First-principles data

fluorinated wurtzite ZnO(10-10), with 11.9 F per nm², surface F atom (bonded to Si of the adsorbate; level with the adsorbate-free surface's top heavy atom) beside reacted SiMe3Cl (split into C3H9Si (on F) and Cl (on Zn)), coverage 0.75 per nm² by HSE06 ΔSCF on r2SCAN+rVV10 geometries (remark: its lab check passed, but had no case like this; the surface is metastable, as it has a lower form; other products may be lower) => F 1s core-level binding energy (CLBE, from the surface's pre-adsorption vacuum level, aligned to one measured peak) 692.19 eV
hydroxylated monoclinic HfO2(001), with 7.6 bridging OH per nm², F atom (in C4HF6; bonded to C, and to Hf of the surface) of reacted hexafluorobutadiene (turned into C4HF6 (with H from the slab, on Hf and O)), coverage 0.95 per nm² by PBEsol ΔSCF on r2SCAN+rVV10 geometries (remark: its lab check passed, but had no case like this; other products may be lower) => F 1s core-level binding energy (CLBE, from the surface's pre-adsorption vacuum level, aligned to one measured peak) 691.96 eV
bare Ta(110) slab, F atom (in F4Mo; bonded to Mo, and to Ta of the surface; one of 4 alike) of reacted MoF6 (split into F4Mo (on Ta) and 2 × F (on Ta)), surface coverage 0.81 nm⁻² by RPBE ΔSCF on r2SCAN+rVV10 geometries (remark: its lab check passed, but had no case like this; other products may be lower) => F 1s binding energy (referenced to the Fermi level, calibrated to one measured line) 684.55 eV
Si$_{0.5}$Ge$_{0.5}$(100) with all dimers as OH–Si–Ge–H, alternating in orientation along the row, F atom (bonded to Si of the surface) of reacted XeF2 (split into Xe (with no bond to the surface), F (on Ge) and F (on Si)), surface coverage 0.82 nm⁻² by PBEsol ΔSCF on r2SCAN+rVV10 geometries (remark: its lab check passed, but had no case like this; one random arrangement of the alloy; other products may be lower) => F 1s core-level binding energy (CLBE, from the surface's pre-adsorption vacuum level, aligned to one measured peak) 690.18 eV